{"compound": "SrLaFeMoO6", "space_group": "P21", "method": "r²SCAN", "density [g/cm³]": 6.32, "energy above competing phases [meV/atom]": 36, "cohesive energy [eV/atom]": 6.01, "states at Fermi level [per eV per atom]": 0.19}